DFT results

When the Σ9 (114)[1-10] symmetric tilt grain boundary in diamond-cubic Si is calculated with r2SCAN (remark: not checked against measurements; a lower structure may exist; may depend on the cell's size), the grain boundary energy is 0.450 J/m² and the excess volume per area is 0.36 Å.
When the gas-phase dissociative electron attachment e⁻ + MnH(CO)3 → Mn(CO)3⁻ + H is calculated with r²SCAN-D4//ωB97X-D3(BJ) (remark: not checked against measurements; a ground state's spin is unsure), the thermochemical threshold energy at 0 K is 0.79 eV.
When an additional N atom in a-WSi₂ (in one cell, at the most stable site, with nearby atoms Si 1.78, Si 1.80, Si 1.81, W 2.24 Å away) is calculated with r2SCAN (remark: a learned potential made the glass), the Bader charge of N is -2.24 e, the rough partial volume of N is 6.8 Å³ and the largest displacement of a host atom (one of Si) is 0.54 Å.
When the 11 O atoms (those within 4 Å of the defect) at an O vacancy (charge +2; the missing O was bonded to 3 In and 1 Ga; nearest metals In at 2.0 Å, In at 2.2 Å, Ga at 2.8 Å, In at 2.8 Å and In at 3.5 Å) in melt-quenched amorphous InGaZnO₄ (quench rate 270 K/ps) is calculated with r2SCAN (remark: not checked against measurements; a learned potential made the glass; the structure isn't a minimum in HSE06; includes a lasting rearrangement of the glass; without the cell's charged background, about 0.2 eV higher per unit of positive charge), the mean initial-state O 1s binding-energy shift (relative to the same atoms without the defect) is -0.02 eV.
We ran harmonic transition-state theory on optB88-vdW//rev-vdW-DF2 on the bond-breaking step MoBr₄* → MoBr₃* + Br* on nitrogen-precovered molybdenum (110), 8.0 N nm⁻² (1.12 nm² cell) (remark: the same calculation in rev-vdW-DF2 missed its lab check on clean surfaces' barriers; the layer rearranges into a higher form than its reference, and a lower one may exist; an adsorbed state may be short-lived; it may split as it lands; the saddle has no imaginary mode on a rigid slab) and found that its log10 of the forward rate constant in s⁻¹ (200 °C) is 7.9, its log10 of the forward rate constant in s⁻¹ (300 °C) is 8.8 and its log10 of the forward rate constant in s⁻¹ (400 °C) is 9.4.
When the vanadium–lutetium neutral-atom pair in isolation (lowest electronic state found, positive if the Lu end is positive) is calculated with scalar-relativistic r²SCAN, the dipole moment (0.3 Å apart) is -1.88 D, the dipole moment (0.35 Å apart) is 1.91 D, the dipole moment (0.4 Å apart) is 2.45 D, the dipole moment (0.45 Å apart) is 2.09 D, the dipole moment (0.5 Å apart) is 1.68 D and the dipole moment (0.6 Å apart) is 0.62 D.
When monoclinic (P21/c) Hf0.5Zr0.5O2 with Ge on 6.25% of the cation sites (stress-free, one quasi-random Hf15Zr15Ge2O64 cell) is calculated with r²SCAN+rVV10, the mean Bader charge of Ge is 2.52 e, the mean Bader charge of Hf is 2.72 e, the mean Bader charge of Zr is 2.69 e and the mean Bader charge of O is -1.35 e.
We ran ωB97X-D3(BJ) on gaseous InEt(hmds)⁺ (singlet, cation of: (bis(trimethylsilyl)amido)(ethyl)indium) and found that its In-C distance (center to ligand) is 2.088 Å, its In-N distance is 1.940 Å and its C-In-N angle is 179 degrees.
When the reaction O-H* + SiH2(NEt2)2 → O-SiH2(NEt2)* + HNEt2 (first ligand exchange) on germanium (100)-(2×1) surface passivated with one OH and one H per dimer, OH groups in a line on one side of the dimer row (1.28 nm² cell) is calculated with HSE06-D3(BJ)//r²SCAN+rVV10 (remark: not checked against measurements), the adsorption energy before reaction (negative if bound) is -0.93 eV, the reaction energy (from the separated reactants to the separated products) is -0.99 eV, the reaction energy (from the separated reactants to the separated products, at the best site found) is -1.09 eV, the reaction energy (from the separated reactants to the adsorbed products, before desorption) is -1.42 eV and the desorption energy of the gaseous product is 0.43 eV.
We ran r2SCAN on C1-structure CoSi₂(111) with Si termination and one Co adatom per simulation cell (cut with its top layer 0.77 Å above the next (Co) layer, 147 Å² surface cell) and found that its mean Co-Co bond length between added atoms and the substrate is 2.47 Å and its mean Si-Co bond length between added atoms and the substrate is 2.24 Å.
We ran r²SCAN+rVV10 on one NH3 molecule in a-SiO₂ with a low mass density (at one cell's lowest site, centred 2.4 Å from the nearest atom of the undisturbed glass, closest contact N to Si 2.03 Å, at rest) (remark: the glass is a bond-switching model) and found that its harmonic wavenumber of the guest with the glass held still (7th highest mode) is 740 cm-1, its harmonic wavenumber of the guest with the glass held still (8th highest mode) is 730 cm-1, its harmonic wavenumber of the guest with the glass held still (9th highest mode) is 370 cm-1, its harmonic wavenumber of the guest with the glass held still (10th highest mode) is 220 cm-1, its harmonic wavenumber of the guest with the glass held still (11th highest mode) is 210 cm-1 and its harmonic wavenumber of the guest with the glass held still (12th highest mode) is 180 cm-1.
When the reaction N(surface) + 3 HCl(g) → 3 Cl(surface) + NH3(g) on initially bare β-Si3N4(10-10), after replacing 3.0 N per nm² by 3 Cl each (1.32 nm² cell) is calculated with RPBE//r²SCAN+rVV10 (remark: not checked against measurements; a rebuilt layer, which a real surface needn't reach; this coverage is unstable against its neighbours, or a lower structure was missed), the mean reaction energy (from zero up to this coverage) is -3.88 eV and the mean reaction energy (from 2.3 per nm² up to this coverage) is -4.20 eV.
We ran LAK on r²SCAN geometries on an O atom (bonded to 2 Ga and 1 Zn; 2.75 Å from the defect) at an O vacancy (charge +2; the missing O was bonded to 1 In, 1 Ga and 1 Zn; nearest metals In at 2.3 Å, Zn at 2.5 Å, Ga at 2.7 Å, In at 3.4 Å and In at 3.5 Å) in amorphous indium gallium zinc oxide with an atomic ratio of In:Ga:Zn = 1:1:4 (remark: such values missed their lab check; a learned potential made the glass) and found that its quadrupole coupling C_Q of ¹⁷O is -4.35 MHz.
We ran r²SCAN ΔSCF on r²SCAN+rVV10 geometries on a surface N atom (bonded to 2 H, and to Si of the adsorbate; donating an H bond to N; 2.8 Å above the adsorbate-free surface's top heavy atom) beside reacted Si2Cl6 (split into Cl5H2NSi2 (with NH2 from the slab, with no bond to the surface) and Cl (on Al)) on (3NH₂ + NH₃)/AlN(0001) with one adsorbate on each top-layer Al (coverage 1.00 per nm²) (remark: its lab check passed, but had no case like this; the slab has an unscreened polarization field; the slab's own field lowers the top's lines by roughly 0.55 eV against the substrate's; other products may be lower) and found that its core-level N 1s binding energy (from the vacuum level of the adsorbate-free surface, calibrated to one measured line) is 402.74 eV, its core-level N 1s binding-energy shift (relative to the substrate's own line) is 2.04 eV and its initial-state part of the N 1s shift (relative to the substrate's own line) is 0.93 eV.
When the aqueous cleavage of the Sn-O bond of Sn(CH3)(OH)2-OSn(OH)2CH3 (a cluster model of a tin-oxo resist) by oxalic acid (3 further explicit waters, etchant at 1 mol/L, a path on which the metal first binds the new group) is calculated with ωB97M-V/C-PCM//B3LYP-D4 (remark: this method missed its lab check; no saddle was found, so a constrained structure stands in for it; includes the metal's uptake of water; the metal may hold too few waters; forms with a further bridge, which can be much lower, were left out), the Gibbs energy of the first transition state relative to the separated reactants (Sn-O forms, 25 °C) is 11.9 kJ/mol.
We ran LAK on r²SCAN geometries on an O atom (bonded to 2 Ga and 1 Zn; 3.70 Å from the defect) at interstitial H (charge +1; as a hydroxyl; nearest metals Zn at 2.5 Å, In at 2.5 Å, Ga at 2.5 Å, Zn at 2.6 Å and In at 2.7 Å) in amorphous In-Ga-Zn oxide (In:Ga:Zn = 1:3:2) (remark: such values missed their lab check; a learned potential made the glass) and found that its quadrupole coupling C_Q of ¹⁷O is 4.88 MHz.
We ran DLPNO-CCSD(T)/CBS//B3LYP-D4 plus ωB97M-V/SMD solvation on the HF-assisted hydrolysis of the Si–Cl bond in SiCl₃-Cl in aqueous solution (3 further explicit waters, etchant at 1 mol/L, a second alternative to the lowest path found, associative path) (remark: this method missed its lab check) and found that its Gibbs energy barrier at 25 °C (largest rise from the reactants or any minimum reached first) is 65.6 kJ/mol.
When hydrogen interstitial (H_i) in a-In-Ga-Zn-O with In:Ga:Zn = 5:1:3 is calculated with HSE06 (relaxed in HSE06) (remark: a learned potential made the glass; not checked against measurements; the RPA puts such levels lower in energy), the standard deviation over samples of the transition level (+1/-1, between each charge's most stable site, counting only the hydride at -1) is 0.16 eV.
When one HCl molecule in a-SiC:H with 42 at.% H (modeled as Si₄₀C₄₄H₆₀) (at one cell's lowest site, centred 2.93 Å from the nearest atom of the undisturbed glass, closest contact H to H 1.77 Å) is calculated with r²SCAN on r²SCAN+rVV10 geometries (remark: not checked against measurements; the glass is a bond-switching model; for the intact gas, which may also react with the glass), the solution energy (from the free gas, negative if bound) is -0.25 eV.
We ran HISS on an interstitial H2O (molecular or as 2 OH) in a-In-Ga-Zn-O with In:Ga:Zn = 2:3:1 (at a site beside a void where it rests at charge 0 as two hydroxyls, with O bonded to Zn at 2.03 Å, In at 2.17 Å, In at 2.49 Å, and O bonded to Zn at 2.00 Å, In at 2.18 Å, In at 2.29 Å, Fermi level at the conduction band minimum, against water vapour) (remark: a learned potential made the glass; not checked against measurements, and a related check on crystals missed; without dispersion; one site in one model) and found that its formation energy (charge 0) is -1.42 eV.
We ran PBE0-D3(BJ)/SMD//B3LYP-D4 on the neutral aqueous hydrolysis of SiH₃-Cl at the Si–Cl bond (3 further explicit waters, in pure water, associative path) (remark: this method missed its lab check; the change with temperature is unreliable) and found that its log10 of the Eyring rate per bond in s⁻¹ (80 °C, in pure water) is 9.0 and its log10 of the Eyring rate per bond in s⁻¹ (160 °C, in pure water) is 8.6.
When Zn and Ti co-doped wurtzite GaN (16.7% and 16.7% of cation sites, respectively) ((0001) film at 0% biaxial strain, one quasi-random Ga32Zn8Ti8N48 cell) is calculated with PBEsol (remark: the same calculation in r2SCAN+rVV10 missed its lab check), the optical permittivity perpendicular to c is 6.77 and the optical permittivity along c is 7.07.
When the reaction Al* + 3 F* + 3 Ga(NMe2)3(g) → Al vacancy + Al(NMe2)3(g) + 3 GaF(NMe2)2(g) at a top Al atom (originally bonded to 2 O and 2 F) on amorphous Al2O3 with 7.2 F per nm² (1.11 nm² cell) is calculated with ωB97M-V//r²SCAN+rVV10 (remark: r2SCAN+rVV10 missed its lab check on which materials etch; one patch of a glass that a learned potential made; the surface is metastable, as it has a lower form), the overall reaction energy per atom removed is 4.14 eV.
When dissociative ionization of gaseous RuF₃(OH) into RuF₂(OH) + F⁺ + 2 e⁻ by electron impact is calculated with B2GP-PLYP-D3(BJ)//ωB97X-D3(BJ) (remark: not checked against measurements; a ground state's spin is unsure), the thermochemical threshold energy at 0 K is 20.84 eV.
When CrB-type MoB (r2SCAN structure, axes c < a < b) is calculated with r²SCAN+SOC, the ballistic conductance per area (across the (001) plane) is 1.23 ×10¹⁵ S/m², the ballistic conductance per area (across the (100) plane) is 0.896 ×10¹⁵ S/m², the ballistic conductance per area (across the (010) plane) is 0.969 ×10¹⁵ S/m², the ballistic conductance per area (across the (110) plane) is 0.916 ×10¹⁵ S/m², the ballistic conductance per area (across the (101) plane) is 1.04 ×10¹⁵ S/m² and the ballistic conductance per area (across the (011) plane) is 1.19 ×10¹⁵ S/m².
When gaseous Ru(NMe2)⁺ (quintet, cation of: (dimethylamido)ruthenium) is calculated with r²SCAN-D4//ωB97X-D3(BJ) (remark: the singlet is spin-contaminated, so the true gap may differ much; a ground state's spin is unsure), the electronic energy of the singlet relative to the quintet is 0.24 eV.
When adsorbed AlClI on Al/Ni-terminated NiAl(110) is calculated with rev-vdW-DF2 (remark: this method missed its lab check; some starts fell apart, so it may be short-lived), the formation energy (against Al(s), HCl(g), HI(g) and H2(g)) is -3.41 eV.
We ran scalar-relativistic r²SCAN on an isolated pair of neutral Si and Hg atoms (lowest electronic state found, the interaction energy over the bare nuclei's repulsion) (remark: not checked against measurements) and found that its screening function (1.2 Å apart) is 0.00404, its screening function (1.3 Å apart) is 0.00283, its screening function (1.4 Å apart) is 0.00198, its screening function (1.5 Å apart) is 0.00136, its screening function (1.6 Å apart) is 0.000913 and its screening function (1.8 Å apart) is 0.000352.
When a Si atom (bonded to 1 F at 1.58 Å and 3 O at 1.60 to 1.62 Å; bonded to the added F; 2.5 Å into the amorphous SiO2 from the interface) at an O vacancy with added 2 F (charge 0; 0.4 Å into the amorphous SiO2 from the interface) in a stack of (001)Si/SiO₂ structure (model no. 2) is calculated with r²SCAN ΔSCF on HSE06 geometries (remark: atoms' shifts narrowly missed their lab check; one small model of the interface; the frozen core made Si's shifts 12% too large in test molecules), the core-level Si 2p binding-energy shift (relative to the same atom without the defect) is 0.43 eV.
We ran r²SCAN+rVV10 on the reaction CH3Cl(g) → CH3* + Cl* (dissociative adsorption) at two neighbouring top atoms (bare Si and bare Si) on 4H-polytype SiC(0001) otherwise covered by H (0.98 nm² cell) and found that its length of the new C-Si bond in the product is 1.87 Å and its length of the new Cl-Si bond in the product is 2.08 Å.
We ran scalar-relativistic LDA on an isolated pair of neutral Ru and Hg atoms (lowest electronic state found, classical scattering by the repulsive part of the potential, by centre-of-mass energy) (remark: not checked against measurements) and found that its momentum-transfer cross section (at 100 eV) is 5.41 Å², its momentum-transfer cross section (at 300 eV) is 3.52 Å², its momentum-transfer cross section (at 1000 eV) is 2.06 Å² and its momentum-transfer cross section (at 3000 eV) is 1.16 Å².
When an O atom (neighbours Zn at 1.96 Å (which has 5 O), Zn at 1.96 Å (4 O), In at 2.18 Å (6 O), In at 2.33 Å (5 O); 2.32 Å from the defect) at interstitial H (charge 0; as H on metal; nearest metals Zn at 1.7 Å, In at 2.1 Å, Zn at 2.6 Å, In at 2.8 Å and In at 3.0 Å) in amorphous indium gallium zinc oxide with an atomic ratio of In:Ga:Zn = 2:1:1 is calculated with r2SCAN (remark: a learned potential made the glass; the structure isn't a minimum in HSE06; this form is never the stable one in HSE06), the net s spin on the atom (in its PAW sphere) is 0.004 electrons and the net p spin on the atom (in its PAW sphere) is 0.133 electrons.